Relaxed structures from a DFT study of Cu on Al's site in Al4Sb3As (P-43m)

They can include metastable forms and reference structures, such as a clean host or a free molecule. Learned potentials proposed many of the starting structures, and made any amorphous part.

A periodic cell (Al23As6CuSb18, charge -2), relaxed in r2SCAN+rVV10 with forces of up to 0.17 eV/Å left:
48
Lattice="-6.0351 -6.0351 6.0351 -6.0351 6.0351 6.0351 -6.0351 0 -12.0703" pbc="T T T"
Sb -9.018 0.006 -9.06
Al -10.546 -1.459 -7.452
Al -7.435 1.525 -7.524
As -6.035 0.012 -6.062
As -12.019 -5.991 -5.997
As -12.06 -0.012 -6.031
Sb -9.047 3.03 -6.035
Sb -9.142 -3.084 -5.931
Al -7.511 -1.461 -4.66
Cu -10.653 -4.621 -4.616
Al -4.587 1.445 -4.616
Al -10.618 1.459 -4.587
Al -13.473 -1.464 -4.517
Sb -11.955 -3.081 -3.099
Sb -6.072 -3.009 -3.018
Sb -15.081 0.004 -2.993
Sb -9.053 -0.02 -3.019
Sb -3.015 0.004 -3.027
Sb -12.071 3.03 -3.018
Sb -6.034 3.012 -3.027
Al -10.691 -1.453 -1.464
Al -4.584 -1.464 -1.458
Al -7.485 1.439 -1.454
Al -10.577 4.625 -1.486
Al -13.556 1.526 -1.403
Sb -9.052 -3.007 -0.028
As -12.098 0.017 0.01
As -6.028 -0.006 -0.003
Sb -9.066 3.004 -0.002
Al -7.478 -1.465 1.447
Al -4.561 1.44 1.438
Al -7.482 4.565 1.446
Al -13.56 -1.407 1.498
Al -10.647 1.45 1.457
Sb -15.168 0.093 2.945
Sb -6.026 -3.007 3.045
Sb -9.054 -0.005 3.019
Sb -6.018 3.003 3.015
Al -7.444 -4.636 4.617
Al -10.615 -1.468 4.602
Al -13.551 1.39 4.561
Al -7.471 1.439 4.6
Al -4.624 4.614 4.622
Sb -9.014 -3.013 6.044
As -12.068 -0.007 6.042
Sb -9.054 3.008 6.048
Al -7.438 4.617 7.433
Al -10.626 1.44 7.506

A periodic cell (Al23As6CuSb18), relaxed in r2SCAN+rVV10 with forces of up to 0.16 eV/Å left:
48
Lattice="-6.0351 -6.0351 6.0351 -6.0351 6.0351 6.0351 -6.0351 0 -12.0703" pbc="T T T"
Sb -9.063 -0.055 -8.995
Al -10.612 -1.562 -7.387
Al -7.538 1.473 -7.439
As -12.058 -0.049 -6.005
As -6.095 0.016 -6.017
Sb -9.113 3.068 -6.025
Sb -9.008 -3.227 -5.949
Cu -10.717 -4.64 -4.675
Al -13.446 -1.568 -4.561
Al -7.493 -1.509 -4.604
Al -10.617 1.434 -4.582
Al -4.634 1.481 -4.602
Sb -3.065 0.006 -3.059
Sb -12.058 3.07 -3.07
Sb -11.99 -3.199 -2.991
Sb -15.034 -0.055 -3.027
Sb -9.052 -0.04 -3.03
Al -10.615 -1.515 -1.464
Al -13.452 1.446 -1.5
Al -7.491 1.457 -1.484
Al -10.682 4.725 -1.516
Al -4.578 -1.438 -1.44
As -12.018 0.009 -0.051
Sb -9.064 3.098 -0.094
Sb -9.027 -3.011 0.032
As -6.041 0.02 -0.013
Al -1.439 -1.384 1.398
Al -13.56 -1.333 1.384
Al -10.599 1.484 1.406
Al -7.491 4.597 1.43
Al -7.453 -1.432 1.465
Al -4.589 1.419 1.474
Sb -6.027 -3.045 3.03
Sb -12.129 -2.939 2.986
Sb -9.046 0.023 3.009
Sb -15.119 0.23 2.954
Sb -12.036 3.023 3.018
Sb -6.049 3.017 3.008
Al -7.519 -4.62 4.553
Al -10.616 -1.445 4.589
Al -7.464 1.433 4.613
Al -13.471 1.486 4.621
As -6.048 -5.966 6.006
Sb -9.056 -3.044 6.033
As -12.054 0.003 6.042
Sb -9.044 3.021 6.046
Al -10.583 1.432 7.495
Al -10.679 -1.395 10.619

A periodic cell (Al23As6CuSb18, atomic moments summing to 1 μB), relaxed in r2SCAN+rVV10:
48
Lattice="-6.0351 -6.0351 6.0351 -6.0351 6.0351 6.0351 -6.0351 0 -12.0703" pbc="T T T"
Sb -9.042 -0.033 -9.031
Al -7.452 1.448 -7.507
Al -10.634 -1.478 -7.434
Sb -9.043 3.027 -6.058
As -12.063 0.016 -6.028
As -6.039 0.015 -6.028
Sb -9.098 -3.074 -5.921
Cu -10.713 -4.669 -4.669
Al -13.467 -1.479 -4.597
Al -7.484 -1.446 -4.586
Al -10.61 1.463 -4.575
Al -4.599 1.475 -4.586
Sb -11.952 -3.064 -3.06
Sb -6.029 -3.014 -3.016
Sb -15.062 -0.037 -3.004
Sb -9.037 0.012 -3.01
Sb -3.038 0.004 -3.033
Sb -12.094 3.027 -3.007
Al -10.647 4.64 -1.482
Al -10.604 -1.445 -1.446
Al -4.583 -1.448 -1.447
Al -13.535 1.443 -1.412
Al -7.473 1.461 -1.445
Sb -9.034 -3.013 0.01
As -12.051 0.01 -0.002
As -6.028 0 0.001
Sb -9.055 3.056 -0.036
Al -13.545 -1.398 1.427
Al -10.608 1.47 1.44
Al -7.486 4.592 1.444
Al -7.46 -1.451 1.46
Al -4.577 1.434 1.462
Sb -12.095 -2.976 3.017
Sb -6.027 -3.04 3.036
Sb -9.045 0.001 3.012
Sb -15.138 0.122 2.964
Sb -6.038 3.01 3.005
Al -7.481 -4.632 4.589
Al -10.611 -1.447 4.597
Al -13.506 1.445 4.593
Al -7.484 1.452 4.586
Al -4.621 4.589 4.593
Sb -9.036 -3.034 6.035
As -12.062 -0.003 6.043
Sb -9.061 3.007 6.039
As -6.038 6.032 6.032
Al -10.602 1.429 7.495
Al -7.477 4.59 7.452

A periodic cell (Al23As6CuSb18, charge +2), relaxed in r2SCAN+rVV10:
48
Lattice="-6.0351 -6.0351 6.0351 -6.0351 6.0351 6.0351 -6.0351 0 -12.0703" pbc="T T T"
Sb -9.042 -0.042 -8.961
Al -10.656 -1.523 -7.4
Al -7.512 1.461 -7.399
As -12.046 -0.016 -5.992
As -6.06 0.023 -5.986
Sb -9.087 3.081 -6.013
Sb -9.002 -3.192 -5.945
Cu -10.733 -4.591 -4.671
Al -13.446 -1.522 -4.592
Al -7.469 -1.467 -4.571
Al -10.608 1.461 -4.565
Al -4.622 1.489 -4.566
Sb -11.988 -3.165 -2.97
Sb -15.008 -0.047 -3
Sb -9.045 -0.023 -3.016
Sb -3.056 0.004 -3.041
Sb -12.059 3.077 -3.038
Al -13.433 1.434 -1.468
Al -7.478 1.474 -1.461
Al -10.679 4.721 -1.476
Al -10.59 -1.464 -1.428
Al -4.583 -1.418 -1.421
Sb -9.048 3.097 -0.068
Sb -9.022 -3.041 0.034
As -11.996 0.021 -0.017
As -6.035 0.02 0.004
Al -1.44 -1.37 1.428
Al -13.515 -1.334 1.399
Al -10.575 1.488 1.422
Al -7.447 -1.418 1.467
Al -4.585 1.432 1.497
Al -7.477 4.617 1.451
Sb -15.137 0.204 2.937
Sb -6.019 -3.056 3.024
Sb -12.11 -2.942 3.013
Sb -9.028 0.029 3.018
Sb -12.03 2.999 3.034
Sb -6.043 3.018 3.036
Al -7.527 -4.597 4.55
Al -10.595 -1.431 4.599
Al -7.461 1.442 4.623
Al -13.452 1.464 4.643
As -6.06 -5.957 6.009
Sb -9.046 -3.05 6.051
As -12.031 -0.011 6.061
Sb -9.036 3.019 6.055
Al -10.566 1.43 7.505
Al -10.653 -1.37 10.642

A periodic cell (Al23As6CuSb18, charge +2, atomic moments summing to 1 μB), relaxed in r2SCAN+rVV10:
48
Lattice="-6.0351 -6.0351 6.0351 -6.0351 6.0351 6.0351 -6.0351 0 -12.0703" pbc="T T T"
Sb -9.059 -0.061 -8.997
Al -7.508 1.43 -7.458
Al -10.668 -1.516 -7.401
As -12.059 -0.005 -6.006
As -6.067 0.019 -6.008
Sb -9.076 3.046 -6.044
Sb -9.031 -3.161 -5.924
Cu -10.726 -4.682 -4.687
Al -13.459 -1.512 -4.609
Al -7.472 -1.464 -4.562
Al -10.606 1.452 -4.567
Al -4.627 1.489 -4.58
Sb -11.98 -3.141 -3.026
Sb -15.044 -0.057 -3.014
Sb -9.035 -0.006 -3.013
Sb -3.062 0.003 -3.041
Sb -12.08 3.047 -3.028
Al -10.575 -1.473 -1.451
Al -13.481 1.409 -1.462
Al -7.473 1.465 -1.453
Al -10.694 4.698 -1.489
Al -4.585 -1.425 -1.427
Sb -9.05 3.095 -0.071
Sb -9.024 -3.032 0.032
As -12.014 0.003 -0.034
As -6.035 0.013 -0.001
Al -13.528 -1.365 1.375
Al -1.461 -1.424 1.423
Al -10.591 1.48 1.408
Al -7.482 4.622 1.443
Al -7.448 -1.428 1.461
Al -4.595 1.42 1.483
Sb -15.111 0.188 2.949
Sb -6.025 -3.063 3.028
Sb -12.114 -2.946 3.015
Sb -9.037 0.014 3.004
Sb -12.027 3.007 3.024
Sb -6.056 3.012 3.008
Al -7.517 -4.606 4.568
Al -10.61 -1.424 4.594
Al -7.474 1.445 4.601
Al -13.456 1.473 4.632
As -6.071 -6.017 6.009
Sb -9.062 -3.049 6.039
Sb -9.055 3.006 6.037
As -12.047 -0.002 6.051
Al -10.582 1.426 7.492
Al -10.661 -1.418 10.62

A periodic cell (Al23As6CuSb18, charge +4), relaxed in r2SCAN+rVV10 with forces of up to 0.13 eV/Å left:
48
Lattice="-6.0351 -6.0351 6.0351 -6.0351 6.0351 6.0351 -6.0351 0 -12.0703" pbc="T T T"
Sb -9.049 -0.083 -9.003
Al -7.477 1.411 -7.49
Sb -9.059 3.028 -6.069
As -12.054 0.03 -6.017
As -6.054 0.028 -6.005
Sb -9.063 -3.145 -5.902
Cu -10.702 -4.761 -4.72
Al -13.434 -1.494 -4.658
Al -7.458 -1.451 -4.565
Al -10.594 1.466 -4.558
Al -4.638 1.504 -4.58
Sb -11.935 -3.159 -3.111
Sb -3.074 -0.005 -3.056
Sb -15.027 -0.074 -3.006
Sb -9.011 0.003 -3.01
Sb -12.074 3.041 -2.993
Al -10.548 -1.482 -1.477
Al -10.687 4.701 -1.461
Al -4.584 -1.426 -1.425
Al -13.48 1.392 -1.437
Al -7.445 1.463 -1.439
Sb -9.024 3.087 -0.065
Sb -9.019 -3.073 0.008
As -11.994 -0.018 -0.049
As -6.029 -0.008 -0.007
As -0.052 -0.008 -0.022
Al -13.508 -1.37 1.345
Al -7.44 -1.441 1.435
Al -10.577 1.464 1.377
Al -7.463 4.643 1.442
Al -4.598 1.402 1.481
Sb -15.11 0.173 2.947
Sb -6.019 -3.095 3.011
Sb -12.115 -2.938 3.025
Sb -9.018 -0.002 2.985
Sb -12.013 2.976 3.001
Sb -6.055 3.001 2.996
Al -7.508 -4.616 4.573
Al -10.599 -1.407 4.588
Al -13.419 1.449 4.634
Al -7.474 1.449 4.583
Al -4.667 -1.501 4.668
Sb -9.07 -3.071 6.033
Sb -9.061 2.981 6.021
As -12.027 -0.017 6.053
Al -10.57 1.402 7.48
Al -7.503 4.573 7.463
Al -10.657 -1.42 10.618

A periodic cell (Al23As6CuSb18, charge -1, atomic moments summing to 0.5 μB), relaxed in r2SCAN+rVV10 with forces of up to 0.19 eV/Å left:
48
Lattice="-6.0351 -6.0351 6.0351 -6.0351 6.0351 6.0351 -6.0351 0 -12.0703" pbc="T T T"
Sb -9.04 -0.032 -9.028
Al -7.486 1.499 -7.489
Al -10.578 -1.514 -7.415
As -12.049 -6 -6.025
As -12.06 -0.035 -6.019
As -6.062 0.017 -6.042
Sb -9.08 3.04 -6.035
Sb -9.066 -3.153 -5.933
Cu -10.696 -4.619 -4.653
Al -7.496 -1.479 -4.631
Al -10.619 1.444 -4.587
Al -4.605 1.461 -4.606
Al -13.464 -1.515 -4.537
Sb -11.973 -3.134 -3.048
Sb -6.036 -3.01 -3.017
Sb -15.065 -0.027 -3.01
Sb -9.055 -0.033 -3.025
Sb -3.034 0.005 -3.039
Sb -12.071 3.04 -3.044
Al -10.66 -1.482 -1.464
Al -7.491 1.446 -1.469
Al -10.639 4.671 -1.508
Al -4.578 -1.454 -1.45
Al -13.508 1.479 -1.449
Sb -9.069 3.053 -0.052
Sb -9.042 -3.007 0
As -12.058 0.013 -0.017
As -6.035 0.003 -0.01
Al -13.557 -1.382 1.434
Al -1.428 -1.416 1.396
Al -10.625 1.469 1.43
Al -7.487 4.577 1.438
Al -7.464 -1.453 1.456
Al -4.573 1.421 1.454
Sb -15.139 0.147 2.938
Sb -12.098 -2.987 2.998
Sb -6.024 -3.03 3.039
Sb -9.052 0.005 3.01
Sb -6.032 3 3.005
Al -7.471 -4.633 4.594
Al -10.615 -1.462 4.595
Al -13.516 1.437 4.586
Al -7.466 1.43 4.601
Al -4.635 4.614 4.597
Sb -9.033 -3.034 6.039
As -12.066 -0.005 6.037
Sb -9.053 3.002 6.043
Al -10.61 1.429 7.498

A periodic cell (Al23As6CuSb18, charge +1, atomic moments summing to 1.5 μB), relaxed in r2SCAN+rVV10 with forces of up to 0.19 eV/Å left:
48
Lattice="-6.0351 -6.0351 6.0351 -6.0351 6.0351 6.0351 -6.0351 0 -12.0703" pbc="T T T"
Sb -9.039 -0.032 -9.031
Al -7.458 1.456 -7.508
Al -10.641 -1.47 -7.439
Sb -9.049 3.03 -6.057
As -12.066 0.017 -6.032
As -6.045 0.015 -6.035
Sb -9.113 -3.095 -5.93
Cu -10.694 -4.682 -4.673
Al -13.464 -1.469 -4.601
Al -7.49 -1.45 -4.602
Al -10.615 1.467 -4.58
Al -4.616 1.477 -4.597
Sb -11.954 -3.099 -3.096
Sb -15.063 -0.036 -3.007
Sb -9.042 0.002 -3.02
Sb -3.044 0.008 -3.037
Sb -12.088 3.033 -3.01
Al -10.612 -1.45 -1.46
Al -10.646 4.648 -1.476
Al -4.591 -1.442 -1.447
Al -13.535 1.451 -1.426
Al -7.471 1.457 -1.448
Sb -9.041 -3.031 -0.005
As -12.061 0.006 -0.018
As -6.03 0.002 -0.007
Sb -9.051 3.051 -0.034
Al -13.539 -1.392 1.422
Al -7.462 -1.44 1.44
Al -10.62 1.465 1.418
Al -7.483 4.607 1.442
Al -4.584 1.43 1.457
Sb -15.15 0.122 2.949
Sb -12.093 -2.978 3.016
Sb -6.03 -3.044 3.019
Sb -9.047 0.007 2.998
Sb -12.067 3.008 3.011
Sb -6.044 3.009 3.001
Al -7.486 -4.606 4.587
Al -10.612 -1.432 4.592
Al -13.497 1.431 4.595
Al -7.481 1.453 4.586
Al -4.618 4.605 4.596
As -6.046 -6.023 6.031
Sb -9.048 -3.034 6.037
As -12.06 -0.006 6.041
Sb -9.063 3.003 6.031
Al -10.605 1.426 7.486
Al -7.481 4.596 7.453

A periodic cell (Al23As6CuSb18, charge +1, atomic moments summing to 0.5 μB), relaxed in r2SCAN+rVV10:
48
Lattice="-6.0351 -6.0351 6.0351 -6.0351 6.0351 6.0351 -6.0351 0 -12.0703" pbc="T T T"
Sb -9.037 -0.077 -9.021
Al -7.476 1.42 -7.492
Al -10.642 -1.543 -7.42
Sb -9.048 3.038 -6.076
As -12.038 -0.02 -6.03
As -6.037 0.007 -6.043
Sb -8.998 -3.165 -5.945
Cu -10.7 -4.7 -4.725
Al -13.444 -1.537 -4.633
Al -7.437 -1.481 -4.592
Al -10.58 1.437 -4.598
Al -4.588 1.472 -4.611
Sb -11.956 -3.139 -3.052
Sb -3.035 -0.013 -3.071
Sb -12.053 3.036 -3.056
Sb -15.021 -0.071 -3.032
Sb -9.01 -0.018 -3.046
Al -10.546 -1.501 -1.484
Al -4.555 -1.448 -1.461
Al -13.448 1.394 -1.479
Al -7.45 1.452 -1.488
Al -10.657 4.682 -1.528
As -11.978 -0.015 -0.06
Sb -9.027 3.083 -0.103
Sb -8.991 -3.036 0.006
As -6.011 -0.002 -0.028
Al -13.499 -1.389 1.348
Al -7.423 -1.453 1.442
Al -10.558 1.465 1.391
Al -7.463 4.593 1.411
Al -4.571 1.409 1.461
Sb -15.079 0.178 2.912
Sb -6.004 -3.077 3.01
Sb -12.083 -2.959 2.98
Sb -9.012 -0.003 2.983
Sb -11.999 3.003 2.995
Sb -6.032 3.005 2.984
Al -7.5 -4.64 4.541
Al -10.584 -1.452 4.568
Al -7.453 1.428 4.572
Al -13.438 1.467 4.59
Al -4.612 4.596 4.564
As -6.052 -6.029 5.994
Sb -9.036 -3.063 6.012
As -12.028 -0.013 6.018
Sb -9.034 2.993 6.011
Al -7.475 4.585 7.429
Al -10.56 1.411 7.468

A periodic cell (Al47As12CuSb36, charge -1, atomic moments summing to 0.6 μB), relaxed in r2SCAN+rVV10:
96
Lattice="6.0351 12.0703 6.0351 6.0351 6.0351 -12.0703 -6.0351 12.0703 -6.0351" pbc="T T T"
Cu 1.385 19.496 -16.698
Sb 3.015 12.073 -15.085
Sb 0.001 15.109 -15.097
Sb 3.026 24.138 -15.075
Al 1.499 16.697 -13.574
Al 4.585 13.522 -13.512
Al 4.584 25.59 -13.518
Sb 3.035 9.05 -12.071
As -0.001 12.075 -12.071
As 6.027 12.072 -12.067
Sb -3.016 15.088 -12.066
Sb 2.999 15.095 -12.072
As 0.025 18.106 -12.096
As 6.032 18.106 -12.071
Sb 3.021 21.12 -12.089
As 6.04 24.144 -12.063
Al 4.605 10.612 -10.596
Al 1.433 13.524 -10.609
Al -1.434 16.668 -10.635
Al 4.59 16.651 -10.632
Al 1.455 19.56 -10.634
Al 4.581 22.689 -10.631
Sb 3.04 6.033 -9.072
Sb 6.141 9.041 -9.15
Sb 0.005 9.052 -9.052
Sb 6.032 15.077 -9.053
Sb 3.018 18.097 -9.057
Sb 9.044 18.105 -9.059
Sb 0.001 21.119 -9.052
Sb 6.038 21.124 -9.053
Sb 3.021 24.144 -9.052
Sb -3.032 12.063 -9.031
Sb 3.007 12.067 -9.046
Sb -0.041 15.078 -9.022
Al 4.656 7.501 -7.553
Al 1.44 10.627 -7.469
Al 7.455 10.612 -7.501
Al 4.583 13.514 -7.48
Al 1.442 16.654 -7.487
Al 7.481 16.651 -7.49
Al 10.637 19.507 -7.464
Al 4.587 19.553 -7.487
Al 1.449 22.695 -7.482
Al 7.491 22.689 -7.475
Al 4.596 25.606 -7.493
Al -1.509 13.516 -7.409
Sb 3.049 9.039 -6.066
As 0.003 6.035 -6.032
Sb -3.017 9.067 -6.035
As -6.013 12.094 -6.024
As -0.014 12.059 -6.008
As 6.03 12.067 -6.028
Sb 3.015 15.088 -6.032
Sb 9.044 15.079 -6.032
As 0.005 18.097 -6.032
As 6.036 18.102 -6.036
Sb 3.025 21.125 -6.03
Sb -3.103 15.057 -5.918
Al 1.468 7.474 -4.59
Al 4.581 10.622 -4.587
Al 1.437 13.523 -4.58
Al 7.477 13.519 -4.59
Al -1.463 16.644 -4.598
Al 4.589 16.659 -4.586
Al 10.645 16.674 -4.644
Al 1.447 19.551 -4.59
Al 7.493 19.557 -4.593
Al 4.585 22.707 -4.575
Al -1.482 10.639 -4.531
Sb -3.07 12.167 -3.101
Sb -0.003 3.013 -2.996
Sb 3.024 6.015 -3.009
Sb 0.01 9.04 -3.023
Sb 3.011 12.065 -3.01
Sb -0.008 15.086 -3.004
Sb 6.042 15.092 -3.008
Sb 3.021 18.106 -3.013
Sb 0.002 21.109 -3.023
Al -1.478 13.471 -1.481
Al 7.499 16.675 -1.452
Al 1.458 4.562 -1.405
Al 4.589 7.474 -1.446
Al 1.44 10.615 -1.439
Al 4.586 13.52 -1.445
Al 1.445 16.658 -1.447
Al 4.584 19.566 -1.439
Al 1.398 22.701 -1.426
Sb 3.021 9.043 0.003
As 6.038 12.069 0.005
Sb 3.019 15.09 0.007
Al 1.442 13.511 1.442
Al 1.45 19.572 1.448
Al 1.451 7.469 1.452
Al 4.584 10.618 1.451
Al 7.482 13.523 1.462
Al 4.596 16.655 1.461

A periodic cell (Al47As12CuSb36, charge +1, atomic moments summing to 0.5 μB), relaxed in r2SCAN+rVV10 with forces of up to 0.10 eV/Å left:
96
Lattice="6.0351 12.0703 6.0351 6.0351 6.0351 -12.0703 -6.0351 12.0703 -6.0351" pbc="T T T"
Cu 1.354 19.461 -16.724
Sb 2.947 18.25 -15.15
Al 1.426 16.704 -13.563
Al 4.566 13.519 -13.521
Al 4.578 19.525 -13.514
Al 4.576 25.589 -13.519
As 6.006 6.091 -12.09
As 6.016 12.074 -12.073
Sb 2.98 15.121 -12.091
As 0 18.109 -12.068
As 6.028 18.102 -12.064
Sb 3.019 21.119 -12.064
As 6.028 24.15 -12.065
Al 4.611 10.58 -10.629
Al 1.429 13.503 -10.62
Al 7.472 13.505 -10.621
Al -1.466 16.65 -10.623
Al 4.571 16.658 -10.632
Al 1.441 19.557 -10.615
Al 7.463 19.558 -10.634
Al 4.582 22.699 -10.619
Al 7.47 25.607 -10.625
Sb 6.131 9.012 -9.118
Sb 3.018 12.05 -9.052
Sb 6.007 15.076 -9.063
Sb 3.005 18.098 -9.051
Sb 9.013 18.097 -9.079
Sb 3.006 24.148 -9.058
Sb 9.033 24.149 -9.055
Sb 6.011 27.194 -9.08
Sb 9.046 12.068 -9.046
Sb -0.04 15.083 -9.024
Sb 6.024 21.126 -9.05
Al 4.617 7.456 -7.527
Al 1.432 10.614 -7.484
Al 7.475 10.605 -7.483
Al 4.577 13.507 -7.486
Al 1.434 16.651 -7.476
Al 7.454 16.652 -7.499
Al 10.584 19.519 -7.508
Al 4.572 19.553 -7.485
Al 1.436 22.7 -7.478
Al 7.47 22.696 -7.482
Al 4.574 25.606 -7.494
Al -1.506 13.486 -7.436
Sb 3.035 9.047 -6.058
Sb 9.025 15.086 -6.05
As -0.009 12.072 -6.023
As 6.022 12.063 -6.037
Sb 3.011 15.089 -6.031
As -0.013 18.096 -6.032
As 6.019 18.105 -6.043
Sb 3.007 21.129 -6.033
Sb 9.042 21.122 -6.042
As 6.017 24.154 -6.044
Sb -3.095 15.039 -5.918
Al 10.611 16.68 -4.65
Al 1.438 7.467 -4.586
Al 4.581 10.62 -4.587
Al -1.499 10.662 -4.59
Al 1.441 13.52 -4.582
Al 7.468 13.518 -4.594
Al -1.46 16.639 -4.578
Al 4.581 16.663 -4.588
Al 1.433 19.55 -4.589
Al 7.464 19.554 -4.601
Al 4.572 22.705 -4.588
Sb 3.005 6.013 -2.994
Sb -0.029 9.079 -3.031
Sb 6.025 9.054 -3.012
Sb 3.005 12.065 -3.014
Sb -0.005 15.084 -3.001
Sb 6.026 15.095 -3.016
Sb 3.004 18.112 -3.014
Sb 9.045 18.108 -3.042
Sb -0.022 21.12 -3.032
Sb 6.019 21.131 -3.022
Sb 2.985 24.14 -3.013
Al 7.472 16.672 -1.453
Al 1.423 4.537 -1.4
Al 4.575 7.47 -1.442
Al 1.431 10.621 -1.445
Al 4.576 13.52 -1.45
Al 1.44 16.665 -1.44
Al 4.569 19.571 -1.447
Al 1.377 22.713 -1.443
Sb 3.002 9.04 -0.008
As 6.02 12.073 -0.002
Sb 3.011 15.094 0.003
Sb 9.037 15.097 -0.006
As 6.017 18.117 -0.003
Sb 2.983 21.157 -0.011
Al 4.566 10.62 1.436
Al 7.463 13.521 1.444
Al 4.578 16.664 1.45
Sb 6.016 15.087 3.021

A periodic cell (Al47As12CuSb36, charge -2), relaxed in r2SCAN+rVV10:
96
Lattice="6.0351 12.0703 6.0351 6.0351 6.0351 -12.0703 -6.0351 12.0703 -6.0351" pbc="T T T"
Sb 0.007 15.115 -15.091
Al 1.506 16.705 -13.56
Sb 3.046 9.054 -12.065
As 0.004 12.073 -12.073
Sb 3.015 15.085 -12.083
As 0.006 18.115 -12.096
Sb 3.021 21.133 -12.1
Al 1.451 19.563 -10.651
Al 4.631 10.588 -10.561
Al 1.454 13.526 -10.622
Al -1.431 16.677 -10.636
Al 4.587 16.651 -10.633
Al 4.58 22.689 -10.635
Sb 3.046 6.043 -9.055
Sb 6.128 8.982 -9.127
Sb 0.004 9.058 -9.052
Sb 3.009 12.066 -9.057
Sb -0.007 15.086 -9.064
Sb 6.035 15.083 -9.058
Sb 3.016 18.112 -9.064
Sb 6.042 21.132 -9.053
Sb 3.022 24.148 -9.053
Sb -3.018 12.078 -9.028
Al 4.628 7.549 -7.522
Al 1.435 10.643 -7.467
Al 7.423 10.592 -7.518
Al 4.576 13.516 -7.485
Al 1.441 16.66 -7.498
Al 7.487 16.652 -7.488
Al 4.589 19.555 -7.489
Al 1.446 22.697 -7.487
Al 7.502 22.688 -7.471
Al 4.602 25.606 -7.492
Al -1.488 13.584 -7.443
Sb 3.02 3.023 -6.035
As 0 6.038 -6.035
Sb -3.018 9.08 -6.03
Sb 3.007 9.051 -6.043
As -6.004 12.1 -6.006
As -0.027 12.08 -6.03
As 6.026 12.074 -6.032
Sb 3.008 15.092 -6.035
Sb 9.05 15.083 -6.027
As 0.004 18.109 -6.045
As 6.042 18.11 -6.035
Sb 3.023 21.131 -6.035
Sb -3.092 15.017 -5.943
Al 1.448 7.492 -4.582
Al 4.573 10.625 -4.596
Cu -4.629 13.483 -4.629
Al 1.42 13.528 -4.585
Al 7.473 13.518 -4.591
Al -1.483 16.627 -4.648
Al 4.585 16.662 -4.59
Al 10.654 16.689 -4.637
Al 1.444 19.552 -4.598
Al 7.504 19.56 -4.584
Al 4.583 22.711 -4.574
Al -1.49 10.671 -4.529
Sb -3.094 12.17 -3.093
Sb 0.007 3.019 -2.992
Sb -3.014 6.042 -3.017
Sb 3.014 6.031 -3.029
Sb -0.012 9.051 -3.021
Sb 6.036 9.057 -3.028
Sb 3.007 12.076 -3.02
Sb -0.029 15.097 -3.016
Sb 6.037 15.096 -3.012
Sb -3.015 18.076 -3.016
Sb 3.019 18.112 -3.015
Sb 0.009 21.119 -3.022
Al 4.586 7.48 -1.461
Al -1.485 13.467 -1.486
Al 1.437 16.653 -1.457
Al 7.499 16.677 -1.455
Al -1.461 19.549 -1.463
Al 1.51 4.552 -1.406
Al -1.432 7.474 -1.433
Al 1.439 10.616 -1.449
Al 4.582 13.519 -1.447
Al 4.58 19.571 -1.436
Al 1.401 22.723 -1.419
As 0.006 6.011 0.005
Sb 3.014 9.047 -0.001
As -0.001 12.071 -0.002
As 6.037 12.075 0.005
Sb 3.018 15.096 0.004
As 0 18.112 -0.001
Al 1.444 13.511 1.443
Al 1.45 19.572 1.448
Al 1.452 7.458 1.452
Al 4.584 10.617 1.45
Al 7.489 13.525 1.466
Al 4.601 16.653 1.463
Sb 3.016 12.079 3.014
Al 4.62 13.472 4.617

A periodic cell (Al47As12CuSb36, atomic moments summing to 1.1 μB), relaxed in r2SCAN+rVV10:
96
Lattice="6.0351 12.0703 6.0351 6.0351 6.0351 -12.0703 -6.0351 12.0703 -6.0351" pbc="T T T"
Cu 1.366 19.463 -16.731
Sb 3.015 12.071 -15.086
Sb -0.008 15.11 -15.1
Sb 2.96 18.217 -15.137
Sb 3.015 24.132 -15.087
Al 1.442 16.696 -13.552
Al 4.584 13.517 -13.517
Al 4.577 19.554 -13.524
Al 4.582 25.581 -13.52
As -0.005 12.074 -12.069
Sb 3.01 15.105 -12.086
As -0.001 18.105 -12.068
As 6.027 18.107 -12.076
Sb 3.018 21.125 -12.058
As 6.04 24.146 -12.062
Al 4.632 10.579 -10.628
Al 1.448 13.513 -10.624
Al 7.485 13.513 -10.617
Al -1.451 16.657 -10.617
Al 4.585 16.658 -10.627
Al 1.446 19.553 -10.619
Al 7.475 19.552 -10.627
Al 4.588 22.699 -10.618
Al 7.484 25.602 -10.618
Sb 3.029 6.032 -9.059
Sb 6.152 9.001 -9.098
Sb 3.042 12.047 -9.064
Sb 6.021 15.078 -9.056
Sb 3.016 18.101 -9.052
Sb 9.038 18.094 -9.063
Sb 0 9.056 -9.05
Sb -3.026 12.069 -9.039
Sb -0.016 15.077 -9.038
Sb 6.037 21.125 -9.049
Sb 3.019 24.144 -9.047
Al 4.626 7.48 -7.517
Al 1.45 10.622 -7.482
Al 7.478 10.617 -7.479
Al 4.586 13.508 -7.478
Al 1.443 16.652 -7.483
Al 7.47 16.651 -7.486
Al 10.624 19.51 -7.479
Al 4.585 19.553 -7.481
Al 1.447 22.691 -7.479
Al 7.487 22.693 -7.472
Al 4.59 25.602 -7.486
Al -1.486 13.519 -7.441
Sb 3.032 9.04 -6.051
Sb 3.017 3.022 -6.032
As -0.003 6.039 -6.035
Sb -3.032 9.075 -6.038
As -0.003 12.071 -6.033
As 6.032 12.066 -6.025
Sb 3.017 15.086 -6.036
Sb 9.039 15.077 -6.047
As 0.005 18.099 -6.034
As 6.032 18.105 -6.033
Sb 3.018 21.122 -6.03
Sb 9.063 21.111 -6.04
Sb -3.07 15.035 -5.916
Al 1.443 7.479 -4.584
Al 4.584 10.616 -4.589
Al -1.487 10.664 -4.587
Al 1.447 13.518 -4.586
Al 7.483 13.516 -4.587
Al -1.451 16.649 -4.589
Al 4.588 16.656 -4.585
Al 10.617 16.663 -4.632
Al 1.445 19.55 -4.585
Al 7.485 19.552 -4.585
Al 4.582 22.698 -4.58
Sb 3.004 6.014 -2.992
Sb -0.02 9.069 -3.021
Sb 6.031 9.051 -3.014
Sb 3.016 12.066 -3.016
Sb 0.009 15.089 -3.014
Sb 6.037 15.088 -3.016
Sb 3.021 18.109 -3.015
Sb -0.016 21.111 -3.03
Al 1.401 22.696 -1.452
Al 1.442 4.544 -1.402
Al 4.589 7.472 -1.445
Al 1.441 10.623 -1.448
Al 4.586 13.519 -1.446
Al 1.449 16.664 -1.444
Al 7.486 16.663 -1.449
Al 4.58 19.567 -1.44
As 0.001 6.037 0.003
Sb 3.011 9.043 -0.01
As 6.034 12.07 0
Sb 3.018 15.091 0.005
Al 4.58 10.616 1.438
Al 7.482 13.517 1.453
Al 4.593 16.657 1.455
Sb 6.029 15.077 3.03
As 6.031 12.068 6.031
